Computed values

formula & space group & system & theory & Zn vacancy migration barrier from a machine-learned potential [eV] & MLIP migration energy for three-dimensional vacancy-mediated Zn diffusion [eV] \\
\hline
cubic spinel Zn2GeO4 & Fd-3m & ion: Zn, by: vacancy & the learned potential PET-MAD (on structures that it relaxed and DFT didn't) & 0.34 & 0.34 \\